Calculated properties

formula	symmetry	system	method	remark	result
Heusler InAu2Th	-	(1 1 0) surface plane, 7.5-Å-thick slab	r²SCAN	doubtful	mean density of states in a window of roughly ±0.2 eV centred on E_F 0.636 states/eV per atom
Ti3MoGa2	P4/mmm	(110) surface, 4.5 Å film	HSE06	-	mean density of states in a window of roughly ±0.2 eV centred on E_F 0.836 states/eV per atom
Co3Sc2Si	P63/mmc	(10-10) surface plane, 8.6-Å-thick slab	r²SCAN	-	mean density of states in a window of roughly ±0.2 eV centred on E_F 0.878 states/eV per atom; spin polarization ratio near the Fermi energy -42.61 %; maximum local spin moment 1.663 μ_B
AgNb2F12	P-1	sheet, 2-layer stack	r2SCAN+D3(BJ)	-	mean density of states in a window of roughly ±0.2 eV centred on E_F 0.376 states/eV per atom
Cu9Ca2Sr	C2/m	(1 0 0) surface plane, 4.2-Å-thick slab	r²SCAN	doubtful: the k-mesh, or the interpolation on it, may be too coarse	mean density of states in a window of roughly ±0.2 eV centred on E_F 0.331 states/eV per atom
Au3In	Pmmn	(001) surface, 20.5 Å film	HSE06	-	mean density of states in a window of roughly ±0.2 eV centred on E_F 0.249 states/eV per atom
MAX-phase V2CGe	-	(11-20) surface plane, 5.9-Å-thick slab	GGA-PBEsol	-	mean density of states in a window of roughly ±0.2 eV centred on E_F 0.822 states/eV per atom
AuSn	Pnma	(100) surface, 17.3 Å film	LDA	-	mean density of states in a window of roughly ±0.2 eV centred on E_F 0.478 states/eV per atom
NiPt2	I4/mmm	(0 0 1) surface plane, 5.5-Å-thick slab	rVV10	-	mean density of states in a window of roughly ±0.2 eV centred on E_F 1.324 states/eV per atom; spin polarization ratio near the Fermi energy -48.27 %; maximum local spin moment 0.950 μ_B; m_L (most magnetic element) 0.048 μ_B
Fe5O8	C2/m	(1 1 0) surface plane, 14.3-Å-thick slab	r2SCAN+rVV10	-	mean density of states in a window of roughly ±0.2 eV centred on E_F 0.193 states/eV per atom; spin polarization ratio near the Fermi energy -99.93 %; maximum local spin moment 4.045 μ_B
La2Pd6B	P-3m1	(0001) surface, 21.2 Å film	HSE12s	-	mean density of states in a window of roughly ±0.2 eV centred on E_F 0.301 states/eV per atom
Ta4Mo	I4/m	-	LDA (VWN)	-	mean density of states in a window of roughly ±0.2 eV centred on E_F 1.074 states/eV per atom
InLaO	P4/nmm	-	BLYP	doubtful	mean density of states in a window of roughly ±0.2 eV centred on E_F 0.499 states/eV per atom
PtGdP	P-6m2	(11-20) surface plane, 4.1-Å-thick slab	PBEsol+SOC	-	mean density of states in a window of roughly ±0.2 eV centred on E_F 0.690 states/eV per atom; maximum local spin moment 6.712 μ_B; maximum absolute local orbital moment 0.099 μ_B
CoIr2Ru	-	(100) film, thickness ≈ 8 Å, indexed as {110} in the underlying tetragonal cell, Pt substituted for the outermost Ru	HISS	-	mean density of states in a window of roughly ±0.2 eV centred on E_F 0.510 states/eV per atom; spin polarization ratio near the Fermi energy -27.27 %; maximum local spin moment 2.426 μ_B
ZrSc2O	P63/mmc	(11-20) surface plane, 6.3-Å-thick slab	GGA-PBEsol	-	mean density of states in a window of roughly ±0.2 eV centred on E_F 0.997 states/eV per atom
CuRh4Zr5	P4/mmm	-	HISS	-	mean density of states in a window of roughly ±0.2 eV centred on E_F 0.573 states/eV per atom
Hf3Si	Pm-3m	(111) surface, 7.3 Å film	GAM	-	mean density of states in a window of roughly ±0.2 eV centred on E_F 1.248 states/eV per atom
AuBa3	R-3m	-	LDA	-	mean density of states in a window of roughly ±0.2 eV centred on E_F 0.994 states/eV per atom; average electron speed at the Fermi level 2.912 10⁵ m/s; elastic stiffness c11 23.66 GPa; elastic stiffness c12 9.63 GPa; elastic stiffness c13 12.40 GPa; elastic stiffness c33 33.57 GPa
Y2ZrP3	I4/mmm	(100) surface, 5.8 Å film	GGA-PBEsol	-	mean density of states in a window of roughly ±0.2 eV centred on E_F 0.483 states/eV per atom
Fe5Si	P-3m1	-	GGA-PBEsol	-	mean density of states in a window of roughly ±0.2 eV centred on E_F 0.800 states/eV per atom; spin polarization ratio near the Fermi energy -12.69 %; maximum local spin moment 2.376 μ_B
Hf3P	Cmcm	(0 1 0) surface plane, 15.4-Å-thick slab	SOGGA	-	mean density of states in a window of roughly ±0.2 eV centred on E_F 0.909 states/eV per atom
SnInAu2Ba	-	(100) film, thickness ≈ 9 Å, Pt substituted for the outermost Au	BEEF-vdW	doubtful	mean density of states in a window of roughly ±0.2 eV centred on E_F 0.656 states/eV per atom
IrZr2P	P21/m	-	r2SCAN+SOC	-	mean density of states in a window of roughly ±0.2 eV centred on E_F 0.618 states/eV per atom
SnTiZr	P4/nmm	(0 0 1) surface plane, 7.7-Å-thick slab	GGA-PBEsol	-	mean density of states in a window of roughly ±0.2 eV centred on E_F 0.763 states/eV per atom
W2Ca2N5	C2/m	(0 0 1) surface plane, 11.4-Å-thick slab	GGA-PBEsol	-	mean density of states in a window of roughly ±0.2 eV centred on E_F 0.266 states/eV per atom
Zn7AuPt2	P3m1	(11-20) surface plane, 8.5-Å-thick slab	r²SCAN	-	mean density of states in a window of roughly ±0.2 eV centred on E_F 0.327 states/eV per atom
Ta3W	R-3m	(0001) surface, 4.7 Å film	r²SCAN	-	mean density of states in a window of roughly ±0.2 eV centred on E_F 1.075 states/eV per atom
Au2RhNb2	Immm	(1 1 0) surface plane, 9.3-Å-thick slab	r²SCAN	-	mean density of states in a window of roughly ±0.2 eV centred on E_F 0.808 states/eV per atom
TaZr2Si2	P4/mbm	(1 0 0) surface plane, 6.8-Å-thick slab	TM	-	mean density of states in a window of roughly ±0.2 eV centred on E_F 1.065 states/eV per atom
ZnPd2Mg6	P-3m1	(11-20) surface plane, 9.2-Å-thick slab	rev-vdW-DF2	doubtful	mean density of states in a window of roughly ±0.2 eV centred on E_F 0.372 states/eV per atom
ZnLa3N	R-3c	-	SCAN+rVV10	-	mean density of states in a window of roughly ±0.2 eV centred on E_F 0.433 states/eV per atom